HSE06 run on Ti3VSe3Te5 in P3m1, No. 156 (remark: doubtful: it includes the strain energy of another functional's geometry) finished: energy of formation = -0.8 eV/atom
LDA run on SrZn2O3 in Immm, No. 71 (remark: doubtful: it includes the strain energy of another functional's geometry) finished: energy of formation = -2.2 eV/atom
LDA run on Po3Sb2 in R-3m, No. 166 finished: energy of formation = 0.0 eV/atom
HSE06 run on PbHg2MgTe4 in R3m, No. 160 finished: energy of formation = -0.4 eV/atom
r2SCAN run on Mg2Ga in C2/m, No. 12 finished: energy of formation = -0.1 eV/atom; vs measured: Mg2Ga (P-62c): formation enthalpy = -27.2 kJ/mol (derived from measured fusion and liquid mixing enthalpies, fusion and mixing calorimetry)
PET-OMat-S+D3(BJ) (machine-learned potential) run on AuGaS2 in I-42d, No. 122 finished: energy of formation = -0.4 eV/atom
N12 run on Fe6GaGe in P-6m2, No. 187 finished: energy of formation = -0.2 eV/atom
r2SCAN run on Co3Ge in Fm-3m, No. 225 finished: energy of formation = 0.0 eV/atom
r2SCAN run on MgNiPtIn in P4/mmm, No. 123 finished: energy of formation = -0.5 eV/atom
LDA run on Pb2Zn4SSe5 in P3m1 (remark: doubtful: it includes the strain energy of another functional's geometry) finished: energy of formation = -0.5 eV/atom
PBEsol run on BaLaSn2O6 in P4/mmm, No. 123 finished: energy of formation = -2.3 eV/atom
HSE06+D3(BJ) run on C9H8BrNO in P-1, No. 2 (remark: doubtful: it includes the strain energy of another functional's geometry) finished: energy of formation = -0.1 eV/atom
LDA run on TaSn3Se8 in P-3m1, No. 164 (remark: doubtful: it includes the strain energy of another functional's geometry) finished: energy of formation = -0.4 eV/atom
LAK run on BaAsTe2F in C2/m, No. 12 (remark: doubtful: it includes the strain energy of another functional's geometry) finished: energy of formation = -1.6 eV/atom
HSE06 run on Li2SOH2 in P1, No. 1, P1 order with 58% unlike pairs finished: energy of formation = -1.2 eV/atom
PBEsol run on ordered PbI1.5Br0.5 in P-3m1, No. 164 finished: energy of formation = -0.7 eV/atom
PBEsol run on Nb2Ag in I4/mmm, No. 139 finished: energy of formation = 0.1 eV/atom
MACE-MPA-0 (machine-learned potential) run on WNi7 in P-6m2, No. 187 finished: energy of formation = 0.0 eV/atom
PBEsol run on Ta4AlW5 in P4/mmm, No. 123 finished: energy of formation = 0.0 eV/atom
r2SCAN run on Pd2CuPb in Pmmn, No. 59 finished: energy of formation = -0.2 eV/atom
r2SCAN run on Cu2CdGeS2Te2 in P1, No. 1 finished: energy of formation = -0.3 eV/atom
PBEsol run on Ti3MoCN in Amm2, No. 38 finished: energy of formation = -1.0 eV/atom
rev-vdW-DF2 run on La2Co2Sn in R-3m, No. 166 (remark: doubtful: it includes the strain energy of another functional's geometry) finished: energy of formation = -0.2 eV/atom
r2SCAN run on Sc3AsS3 in Cm, No. 8 finished: energy of formation = -1.6 eV/atom